Computed values

crystal  space group  system  theory  result
Rb3Bi2I6Br3(010) slab  P21/c, #14  -  r2SCAN+rVV10  E_surf 0.2 J/m²
Ca3Zn2Ga3(010) slab  Cmcm, #63  -  RPBE  RPBE adsorption energy of N -0.45 eV
Sc8CS4  R-3m, #166  -  r2SCAN  bulk modulus B 86 GPa
Y4In2O  P21/m, #11  -  r2SCAN  surface energy of the most stable facet and termination 0.82 J/m²; work function Φ for the most stable facet and termination 3.48 eV
GeSiS4  I222, #23  -  r2SCAN  effective mass of electrons 2.71 mₑ
Cu2HgGeTeS3  Cm  Ti on Cu's site  the study of a defect (r2SCAN, against HSE06's band edges)  formation energy of the defect with the Fermi level at mid-gap, under growth conditions that favour it 1.76 eV
Sc2SnTe4  Pnma, #62  -  r2SCAN+rVV10  E_f -1.1 eV per atom
SrCa(O2)2  C2, #5  -  DD-RSH-CAM with spin-orbit coupling  calculated band gap E_g 7.5 eV
Y4Sb3Se  Cmmm, #65  -  r2SCAN  calculated density 5.83 g cm⁻³; formation energy with respect to competing phases 5 meV atom⁻¹; E_coh per atom 4.90 eV per atom; density of states at the Fermi level 0.24 per eV per atom
LaAuGe  P63mc, #186  -  r2SCAN  E_f -1.0 eV per atom
PdAl7W12O48  P1, #1  -  r2SCAN  calculated density 5.20 g cm⁻³; formation energy with respect to competing phases 31 meV atom⁻¹; E_coh per atom 6.31 eV per atom
GaTaO4 (gallium tantalate)  Pnc2, #30  Ga-site Cd  the study of a defect (r2SCAN, against HSE06's band edges, with one trapped carrier's self-interaction removed)  formation energy of the defect with the Fermi level at mid-gap, under growth conditions that favour it 1.05 eV
BaMg24Zn7S32  P-43m, #215  -  r2SCANh  net magnetization 0.0 μB per atom
Cd3TeSe2  Fdd2  -  r2SCAN+rVV10  calculated density 5.68 g cm⁻³; formation energy with respect to competing phases 8 meV atom⁻¹; E_coh per atom 2.62 eV per atom
InGaAsP  R3m  -  HSE06 with spin-orbit coupling  calculated band gap E_g 0.6 eV
A15 Mo3Sn(211) slab  -  -  PBEsol  workfunction 4.4 eV